rev-vdW-DF2 predicts that the band of the antisymmetric N-C stretch of CH3 bonded to N (the higher in wavenumber of 2 such; one mode per cell) at the reacting site after the step O-H* + SiMe2(NMe2)2 → O-SiMe(NMe2)2* + CH4 on Q³ α-cristobalite SiO<sub>2</sub>(101) surface (4.9 SiOH nm⁻²) (supercell cross-section 1.6 nm²) (remark: the product may have lower forms) has an average length of the stretching bonds of 1.453 Å. rev-vdW-DF2 predicts that the band of the Si-H stretch of SiH bonded to three Si (one mode per cell) at the reacting site after the step Si2H6(g) → Si2H5* + H* (at two neighbouring top atoms (bare Si and bare Si)) on otherwise H-covered Si(111) (1.2 nm² cell) (remark: the product may have lower forms) has an average length of the stretching bonds of 1.509 Å.